DFT results

Calculations on YAl3O6 (C2/m, #12) (ε_biax = +1.5% in the (001) plane, all other strains zero) with PBE yield an average nearest-neighbor distance ⟨dNN⟩ of 1.862 Å, a minimum distance from Y to its nearest neighbors of 2.250 Å and a maximum first-shell Y–neighbour separation r_max of 2.397 Å.
Calculations on Pb2BiVO6 (Amm2, #38) with PBE (remark: doubtful: it includes the strain energy of another functional's geometry) yield a formation enthalpy of -1.55 eV atom⁻¹.
With MACE-MPA-0 (machine-learned potential), we obtain for TaNbAsP (Imm2) a mean atomic volume of 16.5 A^3/atom.
Calculations on Si (C2/m) with modified Tersoff (force field) yield a bulk modulus B of 89 GPa. When Si (diamond, Fd-3m) is measured, the bulk modulus is 98.8 GPa.